First-principles data

Task: estimate the r²SCAN result for the (111) facet of Ni-V-Ga compound Ni2VGa (No. 225) (no spin).
Answer: work function φ 4.8 eV

Task: estimate the r²SCAN result for the (001) facet of Ni-Be compound Ni2Be (No. 139).
Answer: work function φ 4.8 eV

Task: estimate the r2SCAN+rVV10 result for the (100) surface of Y4PtSe3 (I4/mmm).
Answer: work function φ 3.1 eV

Task: estimate the r²SCAN result for the (310) facet of Sr-La-Pt compound SrLa4Pt4 (No. 87).
Answer: work function φ 2.9 eV